* HCl adsorbed at 3.4 nm⁻² on hydroxylated bixbyite In2O3(111) bearing 3.4 bridge-bonded OH per nm², 1.78 nm² cell: r2SCAN+rVV10 (remark: a rebuilt layer, which a real surface needn't reach; from a provisional projection) mean Cl-In ICOHP (added Cl bonded to 1 In) -4.19 eV, mean Cl-In bond order ICOBI (added Cl bonded to 1 In) 0.56